DFT results

α-cristobalite SiO2(101) with single silanols (one OH per surface Si) at 4.9 per nm², reaction O-Mo(NMe2)3* → O-MoH(NMe2)2* + MeN=CH2 (β-hydride elimination; following O-H* + Mo(NMe2)4 → O-Mo(NMe2)3* + HNMe2; the grafted Mo is bonded to one O of the surface), surface cell area 1.63 nm² by HSE06-D3(BJ)//r2SCAN+rVV10 (remark: not checked against measurements) → activation barrier 1.11 eV, reverse barrier (from the adsorbed products) 0.18 eV
Si(100) 2×1 with both atoms of every dimer bearing one Cl, etch step (*Ge)SiCl3 + Cl(g) → *Ge• + SiCl4(g) (Cl• breaking the last Si-Ge back bond, from the Si side; once the site has reacted with 2 Cl2; Ge in place of three of the site's Si neighbours), surface unit cell of 1.18 nm² by RPBE//r2SCAN+rVV10 (remark: r2SCAN+rVV10 missed its lab check on barriers; a lower path may exist; includes the strain of a crowded layer; semilocal DFT tends to lower or remove radicals' barriers) → activation barrier (from the adsorbed state) 0.44 eV